First-principles data

Crystal & Space group & Case & Functional & Remark & Result \\
\hline
Y₂Mo₃O₁₂ & Pba2, no. 32 & N_O center, on the 4c site with fractional coordinates (0.01, 0.37, 0.43) & r2SCAN with HSE06 band edges & - & (+/0) defect level above the top of the valence band 0.94 eV; (+/0) defect level below the bottom of the conduction band 4.09 eV; (0/-) defect level above the top of the valence band 2.34 eV; (0/-) defect level below the bottom of the conduction band 2.69 eV \\
BiCuW₂O₈ & P-1, no. 2 & V_O center, 2i site at (0.5, 0.73, 0.92) & r2SCAN with HSE06 band edges & - & ZPL of the conduction-band-to-defect transition (initial charge state +1) 1.18 eV; lattice reorganization energy λ (e⁻ capture, initial q = +1) 1.13 eV; mean phonon energy of the q → q − 1 electron-capture transition with q = +1 27 meV; classical ΔEb for nonradiative electron capture at charge +1 0.00 eV \\
Ba₃O₂S(10-11) & P-3m1, no. 164 & terminated by half a plane of Ba, with O, Ba and S beneath & r²SCAN & - & theoretical Eg,surf 2.06 eV \\
zinc-blende BeSe & F-43m, no. 216 & - & r²SCAN & - & cell volume per atom 17.2 Å³/atom \\
chalcopyrite ZnSnP₂ & I-42d, no. 122 & Al_Sn center, in the growth regime where the defect forms most readily & r2SCAN with HSE06 band edges & - & defect formation energy at mid-gap -0.02 eV \\
LuBiO4 & C2/c & (010) surface, ending in 2 O over Lu & r²SCAN & - & surface relaxation Δz of the outer O atoms (relative to the slab center, outward positive) -0.01 angstrom \\
GaAl₇O₁₂(01-12) & R-3, no. 148 & terminated by half a plane of O, with 4 O and 4 Al beneath & r²SCAN & - & E − E_VBM of occupied surface states 2.29 eV; onset of empty surface states below the bulk CB edge 1.67 eV; directionally averaged tensile surface stress 1.6 N/m \\
Bi₄Ta₂O₁₁ & P-1, no. 2 & Oᵢ center, in the growth regime where the defect forms most readily & r2SCAN with HSE06 band edges & further charges may be stable & defect formation energy at mid-gap 0.52 eV \\
La₈Nb₇O₂₂(100) & Ccc2, no. 37 & terminated by 4 O, with 4 La beneath & r²SCAN & - & E_vac − EF 2.00 eV \\
SiS2-type BeI₂ & - & Li_Be center & HSE & further charges may be stable & (0/-) defect level above the top of the valence band 0.62 eV; (0/-) defect level below the bottom of the conduction band 4.16 eV \\
monoclinic HfO₂ & - & V_O–N_O & r²SCAN & N_O–v_O(+6) may not be converged; the host may rearrange around N_O–v_O(+5) & (6+/5+) defect level above the top of the valence band 0.26 eV \\
rock-salt LiBr & - & Br vacancy migration, singly positive & HSE & - & migration energy for a nearest-neighbour jump of 3.87 Å 0.64 eV \\
RuO2 & P42/mnm & dilute Cr solute & r²SCAN & it replaces Ru & enthalpy of solution at saturation 0.19 eV; volume change of the host lattice -2.6 Å³ per solute atom; magnetic moment m of the solute 2.1 μ_B \\
chalcopyrite InAlAs₂ & I-42d, no. 122 & self-trapped electron & r2SCAN+rVV10 & no self-trapped carrier was found & energy gain of the trapped state over the delocalized state 0.00 eV \\
AuI(100) & P4₂/ncm, no. 138 & terminated by half a plane of Au, with I beneath, from the bulk band edges & r2SCAN+rVV10 & - & electron affinity 3.83 eV \\
diamond-cubic Ge & Fd-3m & Bi on Ge's site next to S on Ge's site & HSE & - & (+/-) defect level above the top of the valence band 0.69 eV; (+/-) defect level below the bottom of the conduction band 0.05 eV \\
MgZnO2 & Pmc21 & Li on Zn's site & HSE & further charges may be stable & (+/0) defect level above the top of the valence band 0.31 eV; (+/0) defect level below the bottom of the conduction band 3.55 eV; (0/-) defect level above the top of the valence band 0.73 eV; (0/-) defect level below the bottom of the conduction band 3.12 eV \\
In₂TeSe₄ & I4/m, no. 87 & Se_In center, in the growth regime where the defect forms most readily & r2SCAN+rVV10 with HSE06 band edges & further charges may be stable & defect formation energy at mid-gap 1.26 eV \\
wurtzite-stannite Cu₂CdSiS₄ & - & V_Cd⁰ center, Cd-rich chemical potentials & r²SCAN & - & energy of formation with atoms fixed at their unrelaxed positions 2.32 eV; change in net magnetisation 0.0 μ_B \\
alpha-ZnMoO₄(010) & - & O-terminated, with 2 O and Mo beneath, from the bulk band edges & HSE & - & electron affinity 4.60 eV \\
NaPr2IrO6 & P21/c & (010) surface, ending in O over O & r²SCAN & 4f levels left out & E − E_VBM of occupied surface states 0.13 eV; directionally averaged tensile surface stress -0.3 N/m \\
Ga₇BN₈(010) & Cm, no. 8 & Ga₃BN₄-terminated, with N beneath, from the bulk band edges & r²SCAN & - & electron affinity 3.45 eV \\
BaTa₂V₂O₁₁ & R-3m, no. 166 & v_O center, 9d (0.5, 0, 0.5), at the defect's most favourable chemical potentials & r2SCAN with HSE06 band edges & further charges may be stable; By its imaginary polar vibration the perfect crystal would distort at 0 K, and these numbers are for the undistorted form & formation energy (charge +2, Fermi level at VBM) -4.09 eV; formation energy (charge +1, Fermi level at VBM) -0.85 eV \\
Ba3Ga2Sb4 & C2/m & (001) surface, ending in Ba over Sb & r2SCAN+rVV10 & - & E_vac − EF 2.40 eV \\
La6TiGe2S14 & P3 & - & r²SCAN & - & minimum Ge–S interatomic distance 2.18 angstrom; minimum Ti–S interatomic distance 2.59 angstrom; minimum La–S interatomic distance 2.86 angstrom \\
Ba₂InGaO₅ & Imma, no. 74 & N_O center, on the 4c site with fractional coordinates (0.25, 0.25, 0.25) & r2SCAN with HSE06 band edges & - & ZPL of the conduction-band-to-defect transition (initial charge state 0) 1.56 eV; lattice reorganization energy λ (e⁻ capture, initial q = 0) 0.95 eV; mean phonon energy of the q → q − 1 electron-capture transition with q = 0 50 meV; lower bound on the Huang–Rhys factor S for electron capture in charge state 0 18.9; classical ΔEb for nonradiative electron capture at charge 0 0.10 eV; PL band maximum ħω_max for radiative capture of a CBM electron in charge state 0 0.61 eV \\
Sr₂Cu₂ZnO₂S₂(103) & I4/mmm, no. 139 & terminated by half a plane of ZnO, with Sr beneath, from the bulk band edges & r²SCAN & - & electron affinity 1.98 eV \\
Cu₃Al(110) & P4/mmm, no. 123 & terminated by half a plane of Cu, with CuAl beneath & r²SCAN & - & E_vac − EF 4.57 eV \\
CaMgP₂O₇ & P-1, no. 2 & Oᵢ center & r2SCAN with HSE06 band edges & - & (2+/+) defect level above the top of the valence band 0.69 eV; (2+/+) defect level below the bottom of the conduction band 6.53 eV; (+/0) defect level above the top of the valence band 0.92 eV; (+/0) defect level below the bottom of the conduction band 6.30 eV; (0/-) defect level above the top of the valence band 2.71 eV; (0/-) defect level below the bottom of the conduction band 4.50 eV \\
Zr4Pd2O & Fd-3m & (111) surface, ending in 3 Pd over 3 Zr & r²SCAN & - & E_vac − EF 3.96 eV \\
K₂PdP₂(010) & Cmcm, no. 63 & K-terminated, with 2 P beneath & r2SCAN+rVV10 & The ionisation energy lies outside the usual range, so it may be wrong & γ_surf 0.39 J/m2 \\
Cr₂O₅ & Cmcm, no. 63 & - & r2SCAN+U+rVV10 & - & net magnetization 0.00 Bohr magnetons per atom \\